Relaxed structures from a DFT study of Ge on Al's site next to Mg on Al's site in AlN (P63mc)

They can include metastable forms, forms that only their symmetry keeps from distorting, and reference structures, such as a clean host or a free molecule. Many lattices were held, and may come from another functional. Learned potentials proposed many of the starting structures, and made any amorphous part.

A supercell with the defect (78 Al, 1 Ge, 1 Mg and 80 N atoms, charge -1, net moment 1 μB), relaxed in HSE06:
160
Lattice="-12.4285 0 0 6.2142 -5.3817 9.9579 -1.5536 13.4542 0" pbc="T T T"
Al -9.338 1.766 0.002
Al -10.868 4.485 0.001
Al -12.42 7.16 0.002
Al -1.498 9.884 0.008
Ge -12.259 12.627 0.05
Al -9.341 12.559 0.003
Mg -3.074 12.575 -0.001
N -7.777 -0.906 1.909
N -4.668 -0.897 1.903
N -9.336 1.791 1.91
N -6.225 1.788 1.897
N -3.112 1.798 1.906
N -0.001 1.799 1.903
N -10.874 4.486 1.906
N -7.771 4.481 1.899
N -4.666 4.484 1.9
N -1.556 4.487 1.899
N -9.318 7.169 1.898
N -6.217 7.171 1.901
N -3.105 7.177 1.897
N 0.006 7.171 1.903
N -10.873 9.864 1.894
N -7.77 9.865 1.899
N -4.662 9.864 1.905
N -1.548 9.862 1.909
N -10.909 -0.92 2.042
N -1.559 -0.899 2.047
Al -10.889 0.905 2.524
Al -7.78 0.891 2.488
Al -4.663 0.894 2.484
Al -1.557 0.89 2.506
Al -9.323 3.586 2.491
Al -6.22 3.582 2.481
Al -3.108 3.586 2.483
Al -0.002 3.59 2.49
Al -10.869 6.278 2.496
Al -7.768 6.274 2.489
Al -4.659 6.279 2.48
Al -1.551 6.279 2.485
Al -9.32 8.963 2.486
Al -6.213 8.971 2.48
Al -3.107 8.973 2.481
Al 0.001 8.969 2.492
Al -10.871 11.65 2.523
Al -7.768 11.664 2.482
Al -4.662 11.667 2.5
Al -1.596 11.644 2.552
N -9.317 -1.8 4.413
N -6.221 -1.786 4.381
N -3.129 -1.798 4.407
N -0.005 -1.813 4.449
N -7.774 0.898 4.393
N -4.664 0.899 4.39
N -1.553 0.915 4.416
N 1.551 0.908 4.419
N -9.317 3.591 4.392
N -6.219 3.584 4.38
N -3.102 3.589 4.383
N 0.002 3.594 4.391
N -7.765 6.279 4.389
N -4.655 6.275 4.379
N -1.547 6.278 4.381
N 1.563 6.281 4.397
N -9.327 8.962 4.383
N -6.217 8.972 4.378
N -3.105 8.969 4.382
N 0.001 8.966 4.389
Al -7.768 -0.897 4.987
Al -4.668 -0.898 4.982
Al -1.567 -0.896 4.969
Al 1.548 -0.9 4.985
Al -9.32 1.8 4.991
Al -6.217 1.791 4.976
Al -3.11 1.797 4.981
Al -0.004 1.803 4.996
Al -7.764 4.488 4.982
Al -4.66 4.474 4.955
Al -1.552 4.487 4.979
Al 1.557 4.486 4.982
Al -9.313 7.175 5.002
Al -6.208 7.179 4.96
Al -3.099 7.176 4.962
Al 0.004 7.174 4.98
Al -7.776 9.874 4.955
Al -4.66 9.868 4.969
Al -1.554 9.854 4.997
Al 1.552 9.86 4.987
N -6.227 -3.569 6.834
N -4.657 4.458 6.843
N -6.183 7.19 6.85
N -3.099 -3.586 6.862
N 0.001 -3.596 6.89
N 3.095 -3.585 6.873
N -7.772 -0.892 6.885
N -4.664 -0.896 6.882
N -1.56 -0.897 6.881
N 1.553 -0.889 6.887
N -6.214 1.789 6.876
N -3.108 1.792 6.881
N 0 1.799 6.892
N 3.112 1.805 6.891
N -7.754 4.493 6.882
N -1.549 4.486 6.881
N 1.561 4.479 6.872
N -9.298 7.176 6.909
N -3.091 7.177 6.852
N 0.003 7.177 6.87
Al -4.635 6.255 7.406
Al -6.228 8.997 7.41
Al -6.217 -1.791 7.472
Al -3.109 -1.799 7.469
Al -0.004 -1.795 7.46
Al 3.102 -1.793 7.473
Al -7.767 0.901 7.473
Al -4.659 0.895 7.469
Al -1.553 0.893 7.466
Al 1.556 0.904 7.472
Al -6.206 3.583 7.467
Al -3.102 3.585 7.466
Al 0.007 3.594 7.478
Al 3.118 3.606 7.476
Al -7.712 6.295 7.487
Al -1.549 6.284 7.478
Al 1.553 6.275 7.488
Al -3.109 8.965 7.46
Al 0.003 8.965 7.477
Al 3.107 8.995 7.481
N -4.723 -4.367 9.282
N 4.648 -4.34 9.329
N -4.553 6.159 9.272
N 1.468 6.225 9.337
N -1.558 -4.485 9.355
N 1.55 -4.482 9.374
N -3.106 -1.804 9.374
N -0.001 -1.794 9.367
N 3.088 -1.765 9.372
N -6.218 -1.74 9.37
N -4.65 0.893 9.37
N -1.547 0.881 9.369
N 1.558 0.913 9.373
N 4.658 0.91 9.372
N -6.191 3.555 9.367
N -3.08 3.555 9.366
N -0.001 3.574 9.375
N 3.133 3.621 9.377
N -7.542 6.272 9.367
N -1.567 6.286 9.376
Al -0.004 -3.593 9.949
Al -6.259 -3.532 9.949
Al -4.634 4.431 9.947
Al 3.104 -3.569 9.954
Al -1.556 -0.91 9.954
Al 1.545 -0.885 9.955
Al 4.648 -0.882 9.955
Al -3.093 1.775 9.956
Al -0.004 1.791 9.956
Al 3.113 1.817 9.954
Al -1.548 4.49 9.952
Al 1.549 4.497 9.956
Al 0.003 7.164 9.953
